Computed values

Br1 K2 O6 Y1 (Fm-3m), on the lattice of K2YO6I
functional: r²SCAN+D3(BJ)-ATM
theoretical minimum direct energy gap: 0.972 eV